[LAK on r²SCAN geometries] amorphous In-Zn oxide (In:Zn = 1:3), Zn atom (bonded to 4 O at 1.94 to 2.04 Å), defect-free, quenched sample 2 (remark: such values missed their lab check; a learned potential made the glass): C_Q(⁶⁷Zn) = 15.2 MHz